Simulation summary

Crystal & Space group & Theory & Wavenumber of the lowest-lying optical phonon at the Brillouin zone centre (negative if imaginary) [1/cm] \\
\hline
AlTi6N7 & C2/m, no. 12 & GFN1-xTB (tight binding) & 168.6 \\